DFT results

TaCo4Au [F-43m], spins alternating (001) planes / HSEsol (remark: doubtful) / magnetic moment per atom 0.00 μB per atom
RbPrS2 [R-3m] / DFT (r2SCAN) / magnetic moment per atom 0.50 μB per atom